compound & system & method & remark & result \\
\hline
the reaction AlH(CH3)2F* → Al(CH3)2F* + H* on Al-terminated Al3Ta(110) & - & rev-vdW-DF2 & this method missed its lab check; an earlier saddle may be higher; no saddle was found on the path; the top lies below the separated reactants or products & energy of the highest point on the proposed path relative to the adsorbed reactant 0.15 eV \\
short-circuited SrMoO3/PbZr0.5Ti0.5O3/SrMoO3 (001) capacitor with a tetragonal P4mm film and SrO-terminated electrodes & 17 cation planes thick, ending in (Zr,Ti)O2, ordered alloy, cubic perovskite SrMoO3 strained to fit the film, abrupt single-domain model & LDA on r2SCAN+rVV10 geometries & the same calculation in HSE06 missed its lab check; carriers spilled into the film in r2SCAN+rVV10, so barriers and fields reflect a pinned band edge, not the interface & n-type SBH (polarization away from the interface) 1.05 eV; electron barrier Φe at the interface with positive bound polarization charge -0.49 eV; φBp at the interface where P points from the electrode into the film 1.32 eV; hole injection barrier at the electrode to which the polarization points 2.86 eV \\